1. defect complex of an oxygen vacancy and an added fluorine atom near the a-HfO₂/a-Al₂O₃ heterointerface, 1.9 Å into the amorphous Al2O3 from interface 1: DFT-HSE06 (remark: one site in one model) total spin magnetic moment (q = +1) 0.00 μ_B, distance from the F atom to its nearest bonded neighbor, Al, in the +1 charge state 1.750 Å, q_IAO(F), charge state +1 -0.48 e
2. hafnium zirconate (HfZrO₄) (Cmmm), Hf-site La: DFT-r2SCAN Bader charge on La for defect charge state q = +1 2.17 e